With HSE06 hybrid DFT, we obtain for the (100) facet of MgAg₂GeTe₄ in I4̄2m, #121 (film thickness 6.3 Å) an average distance from each atom to its closest neighbor of 2.645 Å, a distance between the top and bottom atomic planes of the slab of 5.900 Å and a shortest interatomic distance d_min of 2.577 Å.